* tetragonal titanium aluminide (101)/cubic boron arsenide (110) stack: r2SCAN+rVV10 (remark: this method failed a lab check: work of separation) work of separation W_sep 2.68 J/m^2
* tetragonal copper tungsten sulfide (001)/tetragonal barium peroxide (001) stack: r2SCAN+rVV10 work of separation W_sep 0.35 J/m^2, shortest nearest-neighbor distance across the interface 3.38 Å, dipole-induced potential shift at the interface -0.12 eV
* C2/m NbAs2(20-1) on R-3m RbNdSe2(10-11): r2SCAN+rVV10 (remark: this method failed a lab check: work of separation) work of separation W_sep 0.62 J/m^2
* tetragonal MnIr(110)/titanium disilicide (021) [Cmcm] stack: r2SCAN+rVV10 work of separation W_sep 4.47 J/m^2, shortest nearest-neighbor distance across the interface 2.26 Å, V_CPD -0.01 eV
* cubic nickel monoaluminide (111)/eulytite-type bismuth germanate (110) stack: r2SCAN+rVV10 (remark: this method failed a lab check: work of separation) work of separation W_sep 2.40 J/m^2
* tetragonal yttrium tetraboride (100)/indium monoselenide (0001) [P6̄m2] stack: r2SCAN+rVV10 (remark: this method failed a lab check: work of separation) work of separation W_sep 1.12 J/m^2
* trigonal tellurium(101̄0)/triclinic HZO(110) [baddeleyite (110)] stack: r2SCAN+rVV10 work of separation W_sep 0.45 J/m^2, shortest nearest-neighbor distance across the interface 2.70 Å, dipole-induced potential shift at the interface 0.12 eV
* orthorhombic molybdenum trioxide (100)/monoclinic Cu₂SiSe₃(010) stack: r2SCAN+rVV10 work of separation W_sep 0.60 J/m^2, shortest nearest-neighbor distance across the interface 1.67 Å, dipole-induced potential shift at the interface 1.46 eV
* Pn-3m SiC2N4(111) on R-3c TeO3(0001): r2SCAN+rVV10 work of separation W_sep 2.23 J/m^2, shortest nearest-neighbor distance across the interface 1.17 Å, dipole-induced potential shift at the interface -0.38 eV
* trigonal silicon nitride (101̄0)/cubic iron monosilicide (110) stack: r2SCAN+rVV10 work of separation W_sep 2.98 J/m^2, shortest nearest-neighbor distance across the interface 1.73 Å, dipole-induced potential shift at the interface -0.94 eV
* tetragonal copper gallium diselenide (103)/tetragonal silver aluminum sulfide (103) stack: r2SCAN+rVV10 ideal work of separation 1.67 J/m^2, distance between the closest film and substrate atoms 2.30 Å, dipole-induced energy shift at the interface -0.66 eV
* Pm-3m YPd3(110) on Pnma YScO3(001): r2SCAN+rVV10 (remark: this method failed a lab check: work of separation) work of separation W_sep 2.17 J/m^2